DFT results

A (100) slab of Mg2LaPd2 intermetallic in I4/mmm (10.3 Å thick film) was studied in optB88-vdW (remark: doubtful), where its density of states within about 0.2 eV of the Fermi level equals 0.469 states/eV per atom.

Within mBEEF, Ag3Al intermetallic in C2/c is found to have a density of states within about 0.2 eV of the Fermi level of 0.258 states/eV per atom.

Within vdW-DF2, a (110) slab of MoPt5Cu4 intermetallic in P4/mmm (3.9 Å thick film) is found to have a density of states within about 0.2 eV of the Fermi level of 1.066 states/eV per atom.

Within DFT-LDA, a (111) film of TiRh3 (about 13 Å thick) is found to have a density of states within about 0.2 eV of the Fermi level of 1.024 states/eV per atom.

A (100) slab of CuZn2Al intermetallic in I4/mmm (7.5 Å thick film) was studied in HSE06 hybrid DFT (remark: doubtful), where its density of states within about 0.2 eV of the Fermi level equals 0.410 states/eV per atom.

A (110) slab of MgZrPdZn intermetallic in F-43m (18.3 Å thick film) was studied in HISS, where its density of states within about 0.2 eV of the Fermi level equals 0.383 states/eV per atom.

A (11-20) slab of Mn2Fe5Co intermetallic in P3m1 (4.9 Å thick film) was studied in HSE06 hybrid DFT (remark: doubtful: the cells may differ in a second way, such as a distortion that only some of them made, so their differences needn't come from the stated change), where its density of states within about 0.2 eV of the Fermi level equals 0.318 states/eV per atom, its spin polarisation near the Fermi level equals -13.52 % and its largest spin moment on one atom equals 3.963 μB.

The (10-10) surface of RhPdO2 in R-3m (5.2 Å film) was studied in HISS, where its density of states within about 0.2 eV of the Fermi level equals 0.239 states/eV per atom.

Within DFT (PBEsol), the (100) surface of Ti2Ni2CuAl5 in P4/mbm (8.7 Å film) is found to have a density of states within about 0.2 eV of the Fermi level of 0.682 states/eV per atom.

A (10-10) slab of BaMgAu2Zn2 intermetallic in P-3m1 (11.7 Å thick film) was studied in DFT (PBEsol) (remark: doubtful), where its density of states within about 0.2 eV of the Fermi level equals 0.420 states/eV per atom.

The (110) surface of IrGaGe2 in Cmcm (10.7 Å film) was studied in DFT (PBEsol), where its density of states within about 0.2 eV of the Fermi level equals 0.311 states/eV per atom.

A (11-20) slab of BaAuO2 (barium gold oxide) in R-3m (10.4 Å thick film) was studied in DFT (PBEsol), where its density of states within about 0.2 eV of the Fermi level equals 1.536 states/eV per atom.

Ti2RuB2 (titanium ruthenium boride) in P4/mbm was studied in HSE06 hybrid DFT, where its density of states within about 0.2 eV of the Fermi level equals 0.121 states/eV per atom.

Pt5Ni4 intermetallic in C2/m was studied in vdW-DF, where its density of states within about 0.2 eV of the Fermi level equals 1.563 states/eV per atom, its spin polarisation near the Fermi level equals -47.86 % and its largest spin moment on one atom equals 0.718 μB.

The (100) surface of CaZn2GaAl in Imm2 (10.2 Å film) was studied in DFT (PBEsol) (remark: doubtful), where its density of states within about 0.2 eV of the Fermi level equals 0.407 states/eV per atom.

A (101) slab of Sc4ZrAg intermetallic in P4/mmm (9.3 Å thick film) was studied in DFT-LDA, where its density of states within about 0.2 eV of the Fermi level equals 1.560 states/eV per atom.